formula & symmetry & system & theory & remark & result \\
\hline
bare Cu(111) versus amorphous SiO2 with 4.1 OH per nm² & - & initial uptake of trichloro(cyclopentadienyl)hafnium after the inhibitor (dimethylamino)trimethylsilane (100 Pa; a layer with a one-molecule gap in each cell wherever it stays), precursor at 10 Pa & transition-state theory on rev-vdW-DF2//r2SCAN+rVV10 (no better than guessing on published processes) & this method missed its lab check on sticking probabilities; first steps on ideal surfaces, not a film's selectivity; one patch of a glass that a learned potential made; the limits are for a further step that takes 1 s or no time; the slab has a lower form; this approach missed its lab check on selectivity; uptake on SiO2 may be too high & lower bound on log10 of the ratio of uptake rates, Cu(111) to SiO₂, at 150 °C -2.4; lower bound on log10 of the ratio of uptake rates, Cu(111) to SiO₂, at 250 °C -4.2; upper bound of log_10(r_Cu(111)/r_SiO₂), r = uptake rate, at 150 °C 7.1; upper bound of log_10(r_Cu(111)/r_SiO₂), r = uptake rate, at 250 °C 6.3 \\
the reaction CH3C(O)2CHC(CH3)O* → CH3C(CH)O* + CH3C(O)O* on Co(0001) & - & - & rev-vdW-DF2 & - & C–C distance at the transition state (breaking bond) 1.96 Å; TS imaginary mode frequency with a frozen slab (absolute value) 294 1/cm; net atomic Bader charges summed over the adsorbate in the transition state -1.72 e; ΔE_ZPE‡ for the forward reaction -0.05 eV \\
SiO₂ glass & - & reaction Si-O + HCl → Si-Cl + H-O of one molecule with one Si-O bond, one representative site, d(Si–O) = 1.62 Å, ∠Si–O–Si = 140°, attacked Si bound to 4 O, leaving O to 2 Si & r2SCAN on r2SCAN+rVV10 geometries & barely checked against measurements; a learned potential made the glass; probably about 0.2 eV too low, to judge by coupled cluster on molecules; the attacked bond doesn't fully break & energy of the transition state with respect to the separated reactants (free molecule and glass) 1.81 eV; reaction barrier measured from the molecule's most stable state beside the bond 2.00 eV \\
the gas-phase reaction Al(CH3)3 + cyclo[CH2SiH2CH2SiH2] → Al(CH2SiH2CH2SiH2CH3)(CH3)2 & - & second reactant: a molecular model of a carbosilane ring of two Si; surface modeled: a low-k organosilicate & ωB97M-V//ωB97X-D3(BJ) & not checked against measurements; the new group bends back onto the metal, which a surface may not allow & H(products) − H(reactants) at 298 K -116.3 kJ/mol; ΔGr at 1 bar and 100 °C -53.8 kJ/mol; ΔGr at 1 bar and 200 °C -37.3 kJ/mol; ΔGr at 1 bar and 300 °C -21.0 kJ/mol; ΔGr at 1 bar and 400 °C -4.9 kJ/mol \\
wurtzite Al₀.₇₅Sc₀.₂₅N in which Mg replaces 12.5% of the cations and 4.17% of the N sites are left vacant for charge compensation & - & zero stress, single Al₃₀Sc₁₂Mg₆N₄₆ SQS, lowest-energy unconstrained switching path found, 48 f.u. reversed & r2SCAN+rVV10 & - & volume per cation at the transition state 22.06 Å³; ratio of lattice constants c/a at the transition state 1.305; theoretical VBM–CBM gap (at the transition state) 1.03 eV \\
bare W(110) & - & reaction WOCl4 → WOCl3* + Cl* at a full inhibitor layer of butanethiol (bound by BuSH → C4H9* + S* + ½ H2; 2.7 per nm²), 1.48 nm² cell & rev-vdW-DF2//r2SCAN+rVV10 & not checked against measurements; an unconfirmed saddle; the adsorbed precursor is ionized, so this holds only at about one per cell; the inhibitors move aside, over an unknown barrier; the top may be a constrained point on the way into the layer & barrier height measured from the adsorbed state 0.63 eV \\
Si(110) covered with adsorbed hydrogen & - & reaction SiH3CH3(g) + H* → SiH2CH3* + H2(g) (exchange with a surface group; the molecule's Si atom gives one of its own H atoms to the leaving group, and takes the surface's) at a surface Si atom, 1.25 nm² supercell & r2SCAN+rVV10 & not checked against measurements & adsorption energy prior to reaction (negative values indicate binding) -0.20 eV; energy of reaction ΔEr (reactants and products both separated) -0.04 eV; energy of the adsorbed products relative to the separated reactants, prior to desorption -0.08 eV; gaseous product desorption energy 0.04 eV \\
Si₄₄N₆₂H₂₆ supercell representing amorphous SiN:H with 20 at% H & - & one H2O molecule, in the limiting constriction of one cell, whose centre lies 0.76 Å from the nearest atom of the undistorted network, shortest contact 1.76 Å for H···H & rev-vdW-DF2 on r2SCAN+rVV10 geometries & not checked against measurements; the glass is a bond-switching model; for the intact gas, which may also react with the glass; the gas reacts beyond the saddle & overall permeation barrier along the optimal minimum-energy path (MEP) through the glass, referenced to the isolated gas species 2.74 eV; Ea for diffusion (highest transition state on the easiest route through the glass vs. the most stable site) 3.60 eV \\
Ge4Se3S & P-1 & La on Ge's site, an ordered alloy, on the 2i site with 1 S + 2 Se neighbours at a mean 2.53 Å & HSE06 hybrid DFT & a further charge may be stable; this method missed its lab check & highest thermodynamically stable charge state 1 e; lowest stable defect charge state 0.00 e \\
an extra Ir atom in amorphous Pd78Cu6Si16 & - & relaxed from the largest voids, mean over sites & r2SCAN meta-GGA & not checked against measurements; a learned potential made the glass & incorporation energy with respect to bulk Ir 1.14 eV; solution energy at the easiest hop's saddle against bulk Ir 2.10 eV \\
atomic N adsorbed on Mo(110) precovered with 10.7 O per nm² & - & 1.12 nm² cell & RPBE//rev-vdW-DF2 & the same calculation in rev-vdW-DF2 missed its lab check on clean surfaces; the layer rearranges into a higher form than its reference, and a lower one may exist; the layer has a lower arrangement that the search missed & energy of formation from NH₃(g) and H₂(g) -0.15 eV; ΔΔE_ads vs. clean surface (positive = weaker binding) 0.43 eV \\
O-site vacancy near the SiO₂ (nitrided)/SiC (4H, polar faces) interface & - & interface 2: nitrided SiO₂/4H-SiC(0001̄), C face, depth into amorphous SiO₂: 4.3 Å, site coordination: 2 Si & HISS & one site in one model; a metastable level in HSE06; not converged with the cell's size; the same calculation in HSE06 missed its lab check & thermodynamic transition level ε(+2/+1) relative to the 4H-SiC valence band maximum 1.21 eV \\
organosilicate glass (SiCOH) with one methyl group to each Si (modelled as Si22C22O33H66) & - & reaction Si-CH3 + NH3 → Si-NH2 + CH4 of one molecule with one Si-CH3 bond, at one 1.84 Å bond picked for a low transition state, with the attacked Si bonded to 3 O and 1 C, and the leaving C to 3 H and 1 Si at angles of 110°, 111° and 113° to the bond, with the molecule beside it, before it reacts & r2SCAN+rVV10 & the glass is a bond-switching model & Bader charge on Si at the site of attack 3.15 e; q_Bader(leaving C) -0.80 e; net Bader charge on the reacting molecule's N -1.22 e; transferred-H Bader charge 0.40 e \\
180° DW on (100) in o-HfO₂ (Pca21) & - & with the tetragonal pattern reversed and the polar layers in register, strained across the polar axis by +3% along a and 0% along b & r2SCAN+rVV10 & not checked against measurements & theoretical VBM–CBM gap (of a single domain, on the supercell's k-mesh) 4.98 eV; theoretical VBM–CBM gap (with the walls, on the supercell's k-mesh) 4.59 eV; valence band maximum relative to that of a single domain 0.28 eV; conduction-band edge shift relative to a single domain -0.11 eV \\
vacancy-compensated Ca-doped Pca2₁ ZrO₂, Ca on 3.12% of cation sites and vacancies on 1.56% of O sites & - & (001) layer under equibiaxial strain of 0%, one Zr₃₁CaO₆₃ special quasi-random cell, domain-wall-free polarization reversal through the tetragonal phase & r2SCAN meta-GGA & the same calculation in r2SCAN+rVV10 missed its lab check; real films switch at far lower fields & Ec (intrinsic, max. path slope, forward) 7.8 MV/cm; homogeneous-switching coercive field from the path's steepest slope, backward 5.8 MV/cm \\
freestanding AlN thin film with (100) surfaces and 6 cation layers derived from the Fm-3m rocksalt structure & - & zero adsorbate coverage & r2SCAN+rVV10 & not checked against measurements & cation layer 1 effective coordination number (layers numbered from the surface, mean of top and bottom) 5.0; cation layer 2 effective coordination number (layers numbered from the surface, mean of top and bottom) 6.0; cation layer 3 effective coordination number (layers numbered from the surface, mean of top and bottom) 6.0 \\
vacancy-compensated Sr-doped Pca2₁ Hf₀.₅Zr₀.₅O₂, Sr on 3.12% of cation sites and vacancies on 1.56% of O sites & - & film orientation (001), -3% biaxial strain, Zr₁₆Hf₁₅SrO₆₃ simulation cell, one quasi-random structure & DFT (PBEsol) & not checked against measurements & a lattice parameter 5.095 Å; b-axis lattice constant 4.889 Å; c-axis lattice parameter 5.190 Å \\
extra H atom at an interstitial site near the amorphous Al₂O₃/amorphous InGaZnO₄ interface & - & 4.5 Å inside a-InGaZnO₄ from interface 1, coordinated by 1 O (q = +1) or 1 Ga (q = -1) & r2SCAN meta-GGA & one site in one model; the H stays a proton, with its electrons on the stack's own atoms; its depth differs with its charge; the same calculation in HSE06 missed its lab check & disproportionation energy U_eff for 2 D^q → D^(q+1) + D^(q−1), q = 0 -4.30 eV \\
vacancy-compensated Ba-doped Pca2₁ HfO₂, Ba on 3.12% of cation sites and vacancies on 1.56% of O sites & - & (111) film, εxx = εyy = +2%, single SQS cell (Hf₃₁BaO₆₃), lowest unconstrained switching pathway found, 32 f.u. switched & r2SCAN+rVV10 & - & volume per cation at the transition state 33.98 Å³; theoretical VBM–CBM gap (at the transition state) 4.67 eV \\
clean (0001) facet of α-Al₂O₃ & - & etch step (*F)2(*O)3AlF → the surface without it + AlF3(g) (AlF3 leaving; once the site has reacted with 3 HF), 1.37 nm² surface cell & r2SCAN+rVV10 & it's only for a move to another site; the saddle may be that of another motion & zero-point vibrational energy correction to the activation barrier 0.00 eV \\
polar orthorhombic (Pca21) Hf0.5Zr0.5O2 with uncompensated vacancies on 3.12% of the O sites & - & (001) film at +2% biaxial strain, one quasi-random Hf16Zr16O62 cell & r2SCAN+rVV10 & - & density ρ 8.036 g/cm3; effective IR-active phonon frequency 293 1/cm \\
zinc-blende Ge₀.₅Si₀.₅ & - & vanadium substituting for germanium, ordered approximant, q = -1 defect with 2 unpaired e⁻, 1E20 defects/cc, free-carrier scattering not included & PBEsol (partly with r2SCAN force constants) + T-matrix and Boltzmann transport & the same calculation in r2SCAN missed its lab check on dopants that give free carriers; leaves out scattering by the defect's spin or reorientation; from a small supercell, whose images affect the defect strongly; the real, disordered material conducts heat much less well & average phonon-defect scattering rate at 0.5 THz due to force-constant changes only 0.052 ns⁻¹; average phonon-defect scattering rate at 1 THz due to force-constant changes only 0.95 ns⁻¹; average phonon-defect scattering rate at 1.5 THz due to force-constant changes only 6.8 ns⁻¹; average phonon-defect scattering rate at 2 THz due to force-constant changes only 69 ns⁻¹; average phonon-defect scattering rate at 3 THz due to force-constant changes only 82 ns⁻¹; average phonon-defect scattering rate at 4 THz due to force-constant changes only 65 ns⁻¹ \\
ZnF₂ (110) surface & - & reaction Zn* + F* + Al(CH3)3(g) → Zn(CH3)* + AlF(CH3)2(g) at a top Zn atom (originally bonded to 5 F), 1.65 nm² surface cell & RPBE//r2SCAN+rVV10 & not checked against measurements & energy of reaction for ligand uptake -0.65 eV \\
InGaZnO₄ in the amorphous phase & - & Ga atom (bonded to 4 O; 3.68 Å from the defect) at an O vacancy holding two H (charge 0; as two H on metals; the missing O was bonded to 3 In and 1 Ga; nearest metals Ga at 1.7 Å, In at 2.1 Å, In at 2.3 Å, In at 2.6 Å and Zn at 3.4 Å) & LAK on r2SCAN geometries & such values missed their lab check; a learned potential made the glass & ⁷¹Ga quadrupole coupling C_Q (eQV_zz/h) 23.3 MHz \\